Computed values

crystal & space group & system & functional & remark & electron band mass [mₑ] \\
\hline
Al5P2As3 & R3m & - & r2SCAN & - & 0.32 \\
ZrSc2BaO6 & P2_1/c & - & PBEsol & - & 1.04 \\
CdCl2 & Ibam & - & LDA & - & 0.48 \\
ordered MgS0.8Se0.2 & R3m & - & PBE & - & 0.24 \\
ordered Sn0.5Si0.5TiO4 & Cmm2 & - & r2SCAN+rVV10 & - & 1.74 \\
ordered Ge1.5Si1.5N4 & P-6 & +3% (0001) biaxial strain & GLLB-SC & - & 0.34 \\
ordered W0.75Mo0.25S0.5Se1.5 & Pm & - & PBEsol+SOC & doubtful & 0.69 \\
BiSbO4 & Cmmm & -0.8% (001) biaxial strain & PBEsol & - & 0.37 \\